## Zr3TiN4 (space group Pm-3m)
r2SCAN results
volume: 11.5 Å³ per atom

## TiSiC2 (space group P-4m2)
PBEsol results
remark: without LO-TO splitting
top optical phonon: 762 cm⁻¹